Crystal  Space group  System  Functional  Remark  Result
AlP (F-43m) at 6.25% Si occupancy of the Al site (1.5×10²¹ Si atoms per cm³)  -  periodic neutral impurities, r2SCAN lattice of the undoped host, spin-orbit coupling neglected  HSE06 on r²SCAN geometries  not checked against measurements  change in VBM energy due to doping, with the host atom cores as reference -0.063 eV; spectral weight retained by the valence band edge 98 %; silicon character of the valence band edge 0.7 %; doping-induced conduction band edge shift (aligned at the host cores) -0.136 eV; CBM spectral weight 98 %; Si character at the bottom of the conduction band 6.0 %
CH3OH on CH2CHCHCH2/Ru(0001) at a precoverage of 2.0 CH2CHCHCH2/nm²  -  slab area 1.02 × 10⁻¹⁴ cm² per cell  RPBE//rev-vdW-DF2  the same calculation in rev-vdW-DF2 missed its lab check on clean surfaces  adsorption energy (negative values indicate binding) 0.16 eV
diamond-cubic Ge  Fd-3m  silicon–phosphorus defect pair (Si_Ge–P_Ge), at the measured lattice, charge +1, C3v symmetry, local vibrational mode: the 2nd highest of 3, 2-fold degenerate  HSE06 hybrid DFT  -  harmonic mode frequency ω (64-site supercell, Brillouin zone sampled at one point) 395 cm-1
a-InZnO (In:Zn = 1:1)  -  O atom (bonded to 2 In and 2 Zn; 3.85 Å from the defect) at an O vacancy (charge +2; the missing O was bonded to 2 In and 2 Zn; nearest metals Zn at 2.4 Å, In at 2.5 Å, Zn at 2.7 Å, In at 2.8 Å and Zn at 2.9 Å)  LAK on r²SCAN geometries  such values missed their lab check; a learned potential made the glass  ¹⁷O quadrupole coupling constant (C_Q) -1.91 MHz
OH-terminated α-cristobalite SiO2(101) with 4.9 single Si-OH groups per nm²  -  band of the O-H stretch of weakly hydrogen-bonded OH bonded to Si (the lower in wavenumber of 2 such; 4 modes per cell) at the reacting site before the step O-H* + MoOCl4 → O-MoOCl3* + HCl, computational cell 1.6 nm² in area  r²SCAN+rVV10  not checked against measurements  IR intensity per cell from the dynamic dipole normal to the surface 71 km/mol
a-InGaO (In:Ga = 1:5)  -  Ga atom (bonded to 5 O; 3.05 Å from the defect) at interstitial H (charge -1; as H on metal; nearest metals Ga at 1.6 Å, In at 2.1 Å, Ga at 3.0 Å, Ga at 3.0 Å and Ga at 3.3 Å)  r2SCAN meta-GGA  not checked against measurements; a learned potential made the glass; usually not the lowest form at this charge; without the cell's charged background, about 0.2 eV higher per unit of positive charge; with the core hole its sign may differ  Ga 1s binding energy shift in the initial-state approximation, relative to the Ga mean in the pristine film 0.06 eV; Ga 1s binding energy shift without final-state effects, relative to the same atom in the absence of the defect -0.08 eV
a-SnO2  -  one He atom, at one cell's bottleneck, in a ring of 5 Sn and 5 O atoms, centred 1.83 Å from the nearest atom of the undisturbed glass, closest contact He to O 2.13 Å  PBE0-D3(BJ) on r²SCAN+rVV10 geometries  not checked against measurements; a learned potential made the glass  Ea for permeation (highest transition state on the easiest route through the glass vs. the free gas) 1.08 eV; energy barrier for diffusion along the easiest path through the glass (highest point minus lowest-energy site) 0.95 eV
loss of one H atom from adsorbed CH3CH(CH3)OH to the Mo(110) surface, leaving CH3CH(CH2)OH* and H*, at a fluorine precoverage of 10.7 atoms per nm²  -  slab area 1.12 × 10⁻¹⁴ cm² per cell  harmonic transition-state theory on optB88-vdW//rev-vdW-DF2  the same calculation in rev-vdW-DF2 missed its lab check on clean surfaces' barriers; the layer has a lower arrangement that the search missed; the layer rearranges into a higher form than its reference, and a lower one may exist; any barrier to entering the layer is left out; may be too fast, as any rise to the separated fragments isn't counted  log10 γ (reaction probability per gas-phase collision with the surface, no blocking by the layer, 300 °C) -2.5
aluminum (111) (clean starting surface, added fluorine coverage 14.5 nm⁻²)  -  recoil ejection of AlF from the surface, AlF kicked as a whole normal to and out of the surface, 1 Al-Al and 4 Al-F bonds to the surface, Al lying 1.46 Å below the top atom, 0.83 nm² lateral cell, 0 K  r2SCAN meta-GGA  -  average QTAIM charge of the F atoms directly bonded to it before the impulse -0.89 e
Pt(MeCp)Me3 adsorbed on bare GaAs(110)  -  coverage 0.74 per nm², intact  r²SCAN+rVV10  partly dissociated, with a bond stretched by over 18%  closest bonding distance of adsorbate Pt to surface As 2.56 Å; closest bonding distance of adsorbate C to surface Ga 2.15 Å; maximum adsorption-induced Pt–C bond length change 1.411 Å; largest change in carbon-carbon bond length on adsorption -0.048 Å; maximum adsorption-induced C–H bond length change 0.013 Å
the aqueous cleavage of the Si-Si bond of SiH2F-SiH3 (a cluster model of silicon) by water (helped by NH3)  -  3 further explicit waters, etchant at 1 mol/L, an alternative to the lowest path found, associative path  r²SCAN-D4/SMD//B3LYP-D4  this method missed its lab check  Gibbs energy of activation at 25 °C taken as the largest increase from the reactants or any preceding minimum 44.7 kJ mol⁻¹
HfZrO4  Pc  Y on Zr's site next to interstitial H, net spin 1 μB at charge -1 and 0 μB at charge -2, in a metastable form at charge -2  DD-r²SCAN  one charge is never the lowest (negative U); such values missed their lab check  Franck–Condon relaxation energy in charge state -1 after a vertical transition from charge state -2 2.18 eV
cubic LiF  Fm-3m  (110) facet, 15.5 Å slab cut with a step profile, in-plane cell lengths 3.99 and 5.64 Å, Li lying 1.40 Å inward of the outermost atom  r2SCAN meta-GGA  -  Bader charge 0.91 e; minimum Li-F distance 1.915 Å
H-terminated 4H-SiC(0001) (one H per surface Si atom)  -  those unreacted Si-H bonds that were held in place (7 per cell) around the step Si-H* + MoO2Cl2 → Si-MoO2Cl* + HCl, computational cell 1.0 nm² in area  finite-field PBEsol  not checked against measurements; the product may have lower forms; each bond is taken as a local mode  combined infrared band strength of their stretches following the step, for polarisation normal to the surface 58 km/mol
CF2/diamond(100)-2×1 (bare, symmetric dimers)  -  non-dissociative adsorption, θ = 0.99 nm⁻²  r²SCAN+rVV10  a lower magnetic state wasn't used  adsorption-induced deformation energy of the surface 1.05 eV; deformation energy of the adsorbate 0.07 eV; ΔE_int of the deformed adsorbate and slab -4.87 eV; nonlocal dispersion contribution to the adsorption energy -0.21 eV; change in vibrational zero-point energy (ZPE) due to adsorption 0.14 eV; maximum harmonic frequency of the adsorbate 1351 cm-1
acetylacetone (enol) adsorbed on hydroxylated monoclinic ZrO2(-111), with 2.3 terminal OH, 2.3 bridging OH and 2.3 H2O per nm²  -  non-dissociative adsorption, θ = 0.75 nm⁻²  r²SCAN+rVV10  at best metastable, as a reacted form is lower in r2SCAN+rVV10  net QTAIM charge of the adsorbate 0.05 e; vacuum-level change caused by the adsorbate -1.05 eV
pair of Ga2Te3 monolayers isostructural with α-In2Se3 and stacked fourfold side to fourfold side as AcBbA (lower) and BcCaB (upper)  -  stacking sequence read from the bottom up, capital letters denote anions  r²SCAN+rVV10  not checked against measurements; a layer's own planes slip at some shifts, so it may keep its form only by symmetry  valence band edge position EV relative to E_vac above the slab (at 0.30 of the path from Γ to M) -5.376 eV; layer 1 character of the valence-band maximum (bottom layer = 1) 2 %; layer 2 character of the valence-band maximum (bottom layer = 1) 98 %; M-point conduction-band minimum (CBM) measured from the upper-surface vacuum level -5.056 eV; projected weight of the lowest-energy conduction band state on layer 1 from the bottom 84 %; projected weight of the lowest-energy conduction band state on layer 2 from the bottom 16 %
decomposition of Al(CH3)2(Cp)* into Al(CH3)2* and (Cp)* on Al/Ru-terminated RuAl(110)  -  -  rev-vdW-DF2  further bonds break past the saddle  d(Al–C) at the transition state for the bond being cleaved 2.75 Å; magnitude of the imaginary vibrational wavenumber at the saddle point, slab kept rigid 182 cm-1; net atomic Bader charges summed over the adsorbate in the transition state -0.20 e; zero-point energy correction to the forward activation energy -0.03 eV
a-InGaZnO (In:Ga:Zn = 4:1:1)  -  In atom (bonded to 6 O; 3.79 Å from the defect) at an O vacancy holding one H (charge -1; as H on metal; the missing O was bonded to 4 In; nearest metals In at 1.9 Å, In at 1.9 Å, In at 2.2 Å, In at 2.7 Å and In at 3.9 Å)  r2SCAN meta-GGA  such values missed their lab check, which had only other elements; a learned potential made the glass; it may ionize in a larger cell; metals trap two of the electrons, and in HSE06 such forms are almost never as stable as charge +1  C_Q(¹¹⁵In) 203 MHz; electric field gradient asymmetry parameter 0.56
a-InGaZnO (In:Ga:Zn = 1:3:6)  -  O atom (bonded to 2 Ga and 1 Zn; 3.14 Å from the defect) at interstitial H (charge +1; as a hydroxyl; nearest metals Ga at 2.4 Å, Ga at 2.5 Å, Zn at 2.8 Å, In at 3.4 Å and Zn at 3.5 Å)  LAK on r²SCAN geometries  such values missed their lab check; a learned potential made the glass  ¹⁷O quadrupole coupling constant (C_Q) 4.49 MHz
solid Ti(C11H19N2)3(C2H2N3) (C11H19N2 has SMILES CC(C)(C)c1cc(C(C)(C)C)[n-]n1, C2H2N3 has SMILES c1nc[n-]n1)  -  molecular solid, space group: P21/c, formula units per primitive cell: 4  rev-vdW-DF2  -  mean Ti-N bond length 2.035 Å; shortest N···H contact between neighbouring molecules 2.38 Å; shortest intermolecular d(H···H) 2.16 Å; shortest C···H contact between neighbouring molecules 2.77 Å
a-InGaO (In:Ga = 3:1)  -  O atom (bonded to 3 In; 2.38 Å from the defect) at interstitial H (charge -1; as H on metal; nearest metals In at 2.0 Å, In at 2.1 Å, In at 2.1 Å, In at 2.4 Å and In at 4.0 Å)  r2SCAN meta-GGA  such values missed their lab check; a learned potential made the glass; usually not the lowest form at this charge  ¹⁷O quadrupole coupling constant (C_Q) 6.00 MHz; electric field gradient asymmetry parameter 0.29
ceria (CeO2)  -  substitutional zirconium on the cerium site (Zr_Ce)  DD-RSH-CAM  less sure for a partly filled d or f shell; r2SCAN misplaces the host's 4f levels  triple donor level (+3/+2) above Ev 1.35 eV; triple donor level (+3/+2) below Ec 3.78 eV; transition level (+2/0) above Ev 1.91 eV; transition level (+2/0) below Ec 3.23 eV
OH-terminated anatase TiO2(001) (4.7 terminal OH nm⁻²)  -  surface Ti atom (bonded to 5 O, and to Cl of the adsorbate; 1.6 Å below the adsorbate-free surface's top heavy atom; one of 3 alike) beside intact adsorbed ZrCl4, at a coverage of 0.78/nm²  r²SCAN ΔSCF on r²SCAN+rVV10 geometries  its lab check passed, but had no case like this; the real surface's full reconstruction is left out; less sure, as electrons probably drifted into a level that the hole pulls down; less sure for a transition metal in a compound  ΔBE(Ti 2p3/2) vs. the substrate peak -0.15 eV; screening component of the substrate-referenced titanium 2p3/2 binding-energy shift -0.01 eV
clean Rh(111)  -  band of the symmetric Rh-Si stretch of SiH bonded to three Rh (one mode per cell) at the reacting site after the step SiH2Cl* → SiH2* + Cl* (earlier: SiH2Cl2 dissociates at its bond to Cl), computational cell 1.0 nm² in area  rev-vdW-DF2  the product may have lower forms  average length of the stretching bonds 2.302 Å
dangling bond of N3≡Ga• type near the GaN(1-100)/SiO2 interface  -  0.7 Å into the GaN from interface 2, total charge +1, reaction: Ga-H + H on an anion → bare Ga + H2  r2SCAN meta-GGA  one path at one site in one model; not checked against measurements  Ea,rev 0.28 eV
the reaction Al(CH3CH(CH2)CH3)3* → Al(CH3CH(CH2)CH3)2* + CH3CH(CH2)CH3* on Al/Sc-terminated Al3Sc(111) precovered with 2.0 (MeCp) per nm²  -  2.03 nm² cell  RPBE//rev-vdW-DF2  the surface itself rearranges; the reactant is unbound in this method, so this means little  activation energy from the adsorbed reactant 0.39 eV
S substituting for Si at the coincidence interface of tetragonal WSi2(110) with Ti-terminated TiN(111)  -  1 solute per 0.71 nm², 4:9 surface unit cell match, twist angle 0.2°, TiN strain 1.2% and 0.4%  r2SCAN meta-GGA  not checked against measurements; an idealized interface, with no sites tried inside the TiN  lowest segregation energy, referenced to a substitutional site in bulk WSi2 (negative values favour segregation) -1.59 eV
precursor complex for the gas-phase BCl3 + SiHCl → BCl2SiHCl2 insertion  -  total electron spin 0  ωB97X-D3(BJ)  -  S − ΣS(free reactants) at 298 K, 1 bar -155.5 J/(mol K); bond length d_B–H of the additional bond between the two reacting species 1.30 Å; B-H MBO (additional reactant–reactant bond) 0.53; Hirshfeld charge of the first reactant fragment -0.11 e
tetragonal (P4mm) PbZr0.5Ti0.5O3(001) sandwiched between SrO-terminated SrVO3(001) electrodes under short-circuit conditions  -  17 cation planes thick, ending in (Zr,Ti)O2, ordered alloy, cubic perovskite SrVO3 strained to fit the film, abrupt single-domain model, at the interface that the polarization points toward  r²SCAN+rVV10  not checked against measurements  film–electrode spacing, measured from the outermost cations to the first electrode plane 2.05 Å; buckling of the interfacial electrode plane 0.37 Å; Bader charge per unit area of the electrode half nearer the interface -0.48 e/nm²; average net Bader charge of the outermost O in the film -1.32 e; z(outermost O) − z(outermost cations) in the film (z pointing outward) -0.23 Å
bare W(110)  -  O atom (in C4O4W; bonded to C, and to 3 W of the surface) of the adsorbed product of the step W(CO)5* → W(CO)4* + CO* (earlier: W(CO)6 dissociates at its bond to CO), coverage 0.88 per nm²  r²SCAN ΔSCF on r²SCAN+rVV10 geometries  its lab check passed, but had no case like this; the product may have lower forms  EB(O 1s) (EF = 0, calibrated to one experimental line) 531.75 eV
a perfect crystal of fcc Cu  -  pulled normal to (553) at 0 K with the lateral lattice held and no shear, in its smallest cell, which allows no slip, tension positive  r2SCAN meta-GGA  -  normal stress under 0% tensile strain 0.0 GPa; normal stress under 3% tensile strain 6.8 GPa; normal stress under 6% tensile strain 12.3 GPa; normal stress under 9% tensile strain 16.6 GPa; normal stress under 12% tensile strain 19.7 GPa; normal stress under 15% tensile strain 21.9 GPa